Calculated properties

| formula | system | method | remark | result |
|---|---|---|---|---|
| amorphous HfO₂ with 6.7 OH/nm² | acetone adsorbed, supercell area of 1.19 nm² | r2SCAN+rVV10 | one patch of a glass that a learned potential made | minimum interatomic distance between O of the adsorbed molecule and Hf of the substrate surface 2.33 angstrom; sum of the Bader net atomic charges over the adsorbed molecule 0.01 e |
| amorphous SiO₂ with 4.1 OH/nm² | reaction C7H5O2* + H* → PhCOOH at a full inhibitor layer of benzoic acid (bound by PhCOOH + OH* → C7H5O2* + H2O; 3.4 per nm²), supercell area of 1.45 nm² | r2SCAN+rVV10 | this method missed its lab check on layers' densities and losses; one patch of a glass that a learned potential made; the slab has a lower form | reaction energy with products adsorbed 0.89 eV; ΔE_rxn to the separated products 1.82 eV; byproduct desorption energy, E_des 0.93 eV |
| clean tungsten (110) surface | reaction [C4H9S]* + TaCl5 → Cl* + [C4H9S]TaCl4 at a full inhibitor layer of butanethiol (bound by BuSH → C4H9S* + ½ H2; 6.1 per nm²), less one molecule per cell,, supercell area 1.48 nm², p_gas = 10 Pa | transition-state theory on rev-vdW-DF2//r2SCAN+rVV10 | not checked against measurements; from a constrained structure, not a true saddle; other bonds change too; the adsorbed precursor is ionized, so this holds only at about one per cell; the reference layer relaxed to a lower form; the top may be a constrained point on the way into the layer; with estimated vibrations | Arrhenius activation energy for reaction from the adsorbed state (400 °C) 1.25 eV; lg(k/s⁻¹) for the reaction starting from the adsorbed state, 400 °C 3.0 |
| Ru(0001)-(2×2)-O (0.25 ML, hcp sites) | tetrakis(dimethylamido)hafnium adsorbed on a full inhibitor layer of aniline (bound by aniline → C6H6N* + ½ H2; 4.0 per nm²), less one molecule per cell,, supercell area of 1.76 nm² | r2SCAN+rVV10 | not checked against measurements | molecular adsorption energy, E(surface + molecule) − E(surface) − E(molecule) -1.18 eV |
| amorphous MoO3 with 4.1 OH per nm² (a model of molybdenum's native oxide), carrying the product of O-H* + Ru(dmpd)2 → O-Ru(dmpd)* + Hdmpd | H2 adsorbed, supercell area of 1.46 nm² | HSE06-D3(BJ)//r2SCAN+rVV10 | not checked against measurements; one patch of a glass that a learned potential made; the precursor's own reaction is doubtful | molecular adsorption energy, E(surface + molecule) − E(surface) − E(molecule) -0.17 eV |
| clean copper (111) surface | reaction [C4H7O2]* + HfCp(NMe2)3 → NMe2* + [C4H7O2]Hf(C5H5)(NMe2)2* (HfCp(NMe2)3 = (cyclopentadienyl)tris(dimethylamido)hafnium) at a full inhibitor layer of butanoic acid (bound by nPrCOOH → C4H7O2* + ½ H2; 6.1 per nm²), less one molecule per cell,, supercell area of 1.48 nm² | rev-vdW-DF2//r2SCAN+rVV10 | not checked against measurements; a structure isn't fully relaxed; a surface atom is drawn up, over an unknown barrier; from a constrained structure, not a true saddle | apparent barrier (transition state vs. separated reactants) 3.48 eV; activation energy from the adsorbed state 4.01 eV |
| bare TiN(100) | tricarbonyl(cycloheptatriene)molybdenum adsorbed on a full inhibitor layer of bis(dimethylamino)dimethylsilane (bound by SiMe2(NMe2)2 → SiC4H12N* + C2H6N*; 1.1 per nm²), less one molecule per cell,, 1.78 nm² cell | rev-vdW-DF2//r2SCAN+rVV10 | not checked against measurements | molecular adsorption energy, E(surface + molecule) − E(surface) − E(molecule) -1.59 eV |